elemental silicon, Ge_{Si}-H_{i} complex, charge 0, spin 1/2, about C3v symmetry, nucleus: Si with 4 Si at 2.35 to 2.36 Å, 5.75 Å from the atom with the most spin, mean of 3 alike by HSE06 (remark: this charge is never the stable one; probably depends on the cell's size) => net unpaired spin inside the atomic Voronoi polyhedron 0.003 electrons, s-projected spin magnetization within the atom's PAW sphere 0.001 electrons
4H-carborundum, Si_{i} defect, 4H polytype, charge -1, spin 1/2, about C1 symmetry, nucleus: Si with 4 C at 1.88 to 1.92 Å, 2.91 Å from the atom with the most spin by DD-PBE0 on HSE06 geometries (remark: this charge is never the stable one) => net unpaired spin inside the atomic Voronoi polyhedron 0.046 electrons
monoclinic HfO2 (P21/c), Au on Hf's site, charge -2, spin 1/2, about C1 symmetry, nucleus: Hf with 7 O at 1.99 to 2.27 Å, 3.66 Å from the atom with the most spin by r²SCAN on HSE06 geometries => net unpaired spin inside the atomic Voronoi polyhedron 0.007 electrons